{"compound": "La2PdNiCu", "space_group": "#11", "system": "(010) face, 4.1 Å film", "method": "HSEsol", "remark": "doubtful: it includes the strain energy of another functional's geometry", "surface energy [J/m²]": 1.09}